DFT results

Pd6AuHg in C2/m / r²SCAN / shear modulus of elasticity 43 GPa / Young's modulus 120 GPa
YAlTe in P-3m1, No. 164 / r²SCAN / shear modulus of elasticity 12 GPa / Young's modulus 31 GPa
NaCa14B5N15 in P4/m, No. 83 / r²SCAN / shear modulus of elasticity 28 GPa / Young's modulus 75 GPa
Pt6TlGa5 in P-62m / r²SCAN / shear modulus of elasticity 39 GPa / Young's modulus 108 GPa
HgVO3 in P-1, No. 2 / r2SCAN+rVV10 / shear modulus of elasticity 22 GPa / Young's modulus 59 GPa
Gd2O2(CO3) in Cmcm, No. 63 / r²SCAN / shear modulus of elasticity 54 GPa / Young's modulus 142 GPa
YGaI in P-3m1, No. 164 / r2SCAN+D4 / shear modulus of elasticity 18.9 GPa / Young's modulus 46.9 GPa
RbHf5N6 in P-3m1, No. 164 / r²SCAN / shear modulus of elasticity 109 GPa / Young's modulus 275 GPa
CaLa8Pd6 in R-3, No. 148 / r²SCAN / shear modulus of elasticity 9 GPa / Young's modulus 26 GPa
D019 WIr3 / r²SCAN / shear modulus of elasticity 211 GPa / Young's modulus 534 GPa
MoSbAs22Te12Se24 in Pm / r2SCAN+rVV10 / shear modulus of elasticity 18 GPa / Young's modulus 45 GPa
SnTe in P213 / r2SCAN+rVV10 / shear modulus of elasticity 13 GPa / Young's modulus 32 GPa [measured: SnTe (Fm-3m): shear modulus = 19.7 GPa (ultrasonic pulse echo), Young's modulus = 51.2 GPa (ultrasonic pulse echo)]